Simulation summary

RPBE predicts that As substituting for Si at the coincidence interface of Pnma NiSi(010) with Ta-terminated WC-type TaN(0001) (one solute atom per 1.42 nm², matched at 5:19 surface cells, rotated by 7.4°, TaN strained by 3.5% and -3%) (remark: not checked against measurements; an idealized interface, with no sites tried inside the TaN) has a lowest segregation energy, referenced to a substitutional site in bulk NiSi (negative values favour segregation) of -0.26 eV.